First-principles data

crystal & symmetry & case & theory & remark & result \\
\hline
amorphous In-Ga oxide (In:Ga = 1:5) & - & O atom (bonded to 3 Ga; 3.19 Å from the defect) at interstitial H (charge -1; as a hydroxyl; nearest metals Ga at 2.6 Å, Ga at 2.6 Å, In at 2.8 Å, Ga at 3.1 Å and Ga at 3.1 Å) & DFT-r2SCAN & such values missed their lab check; a learned potential made the glass; metals trap two of the electrons, and in HSE06 such forms are almost never as stable as charge +1 & ¹⁷O NMR quadrupolar coupling parameter C_Q 5.25 MHz; quadrupolar asymmetry 0.15 \\
bare monoclinic-phase HfO2 (-111) substrate & - & surface Hf atom (bonded to 6 O, and to Cl of the adsorbate; 1.3 Å below the adsorbate-free surface's top heavy atom) beside reacted HCl (split into Cl (on Hf) and H (on O)), at a coverage of 0.76/nm² & PBEsol ΔSCF on r2SCAN+rVV10 geometries & its lab check passed, but had no case like this; its calibration, in a metal, may not carry over; other products may be lower; less sure for a transition metal in a compound & Hf 4f7/2 XPS peak position on a binding-energy scale zeroed at the adsorbate-free surface's vacuum level and calibrated with one measured line 21.34 eV \\
otherwise hydrogen-saturated 2×1 silicon (001) surface & - & band of the Si-Si stretch of SiH3 bonded to Si (mixed with the motion of the slab's own bonds; 2 modes per cell) at the reacting site after the step Si2H6(g) → SiH3* + SiH3* (at the two atoms of one dimer (bare Si and bare Si)), 2.4 nm² surface cell & DFT-PBEsol & not checked against measurements; the product may have lower forms; rough, from few k-points & in-plane IR intensity per cell (x + y) 1.6 km/mol \\
F⁻ production by DEA to gas-phase POF with PO as the neutral fragment & - & - & r2SCAN-D4//ωB97X-D3(BJ) & not checked against measurements & minimum energy thermochemically required for the reaction at 0 K 2.29 eV \\
α-cristobalite SiO2(101) with 4.9 single silanols per nm² & - & N atom (in C3H10N, which has no bond to the surface; bonded to 2 H and 2 C; donating 2 H bonds to O) of reacted HNEtMe (turned into C3H10N (with H from the slab, with no bond to the surface)), coverage 0.61 per nm² & PBEsol ΔSCF on r2SCAN+rVV10 geometries & its lab check passed, but had no case like this; other products may be lower & N 1s XPS peak position on a binding-energy scale zeroed at the adsorbate-free surface's vacuum level and calibrated with one measured line 406.84 eV \\
Au & Fm-3m & vacancy-mediated Au self-diffusion jump, hop length 2.92 Å, hop vector (0, 0.5, 0.5) in units of the lattice vectors a, b, c & RPBE + a wind-force scattering model & the same calculation in r2SCAN missed its lab check & electron-wind parameter K = ρZ_wind for I ∥ jump vector, counted negative when the wind drives the atom along the electron flow -79 μΩ-cm \\
a-SiC:H (42 at.% H, Si40C44H60) & - & reaction Si-H + H2O → Si-OH + H2 of one molecule with one Si-H bond, one 1.48 Å bond sampled as typical, leaving H initially bonded to 1 Si, attacked Si lying 1.48 Å from its H neighbour and 1.85, 1.87 and 1.89 Å from its three C neighbours & rev-vdW-DF2 on r2SCAN+rVV10 geometries & not checked against measurements; the glass is a bond-switching model & initial-state energy (molecule next to the bond) referenced to the free gas and the bare glass -0.26 eV \\
the aqueous oxidation of the Si-Si bond of SiH2(SiH3)-SiH3 (a cluster model of silicon) by H2O2 with HCl & - & 3 further explicit waters, etchant at 1 mol/L, its parts already together, one-step oxidation & ωB97M-V/SMD//B3LYP-D4 & this method missed its lab check & Gibbs free energy of activation ΔG‡ at 25 °C for the greatest climb from the reactants or any previously reached minimum 143.0 kJ mol⁻¹; log10 of the Eyring rate constant per bond (s⁻¹) at 25 °C and 1 M preassociated etchant -12.3 \\